DFT results

CsKRb2Li4Te4 (I4mm, tetragonal) by HSE06 (remark: doubtful: it includes the strain energy of another functional's geometry) → mixing enthalpy with respect to P4mm CsRbLi2Te2 and P4mm KRbLi2Te2 2.005 meV per atom